First-principles data

fluorine interstitial in the subsurface region of Mo(111), F areal density 1.9 nm⁻², energetically preferred site between 2.15 and 4.3 Å deep / BEEF-vdW on rescaled rev-vdW-DF2 geometries (remark: the same calculation in rev-vdW-DF2 missed its lab check on pure metals) / formation energy of absorbed fluorine from HF(g) with ½ H₂(g) as byproduct (negative means exothermic): 3.94 eV / relative energy (on-surface fluorine taken as zero): 5.47 eV